First-principles data

PET-OMat-S (machine-learned potential) predicts that Ag3Sn in P6_3/mmc (+0.8% biaxial strain in the (10-10) plane) has a ΔE vs. the undeformed cell of 0.500 meV atom⁻¹ and an average in-plane stress (tensile positive) of 0.583 GPa.